Computed values

| Crystal | Symmetry | Case | Method | Remark | Result |
|---|---|---|---|---|---|
| Co3Ti7 | P6_3mc | neutral titanium vacancy (site 2 of 3), 40-atom simulation cell, Ti-rich chemical potentials | PBEsol | - | energy of formation 2.23 eV |
| Ni2PtPd5Co4 | P1 | - | EAM (force field) | - | G_VRH 59.65 GPa; Hill-averaged Young's modulus 161.8 GPa; highest Γ-point phonon frequency of the simulation cell 261.1 cm^-1; formation energy referenced to the Cm phases of Co2Pd3Ni and Co2Pt3Ni 17.83 meV per atom; ν (Hill average) 0.356; polycrystalline P-wave velocity 4.832 km s⁻¹ |
| In6AsSb5 | Amm2 | - | r2SCAN | doubtful: it relaxed to a cell whose proportions differ from the given one's by over 8% | density of states within about 0.4 eV of the Fermi energy 0.382 states/eV per atom |
| AlAu5Mn | P4/mmm | neutral manganese vacancy, supercell size: 28 atoms | PBEsol+DMFT | - | maximum PM-phase persistent d-shell moment 3.985 Bohr magnetons; largest unscreened (instantaneous) d-shell local moment 4.052 Bohr magnetons |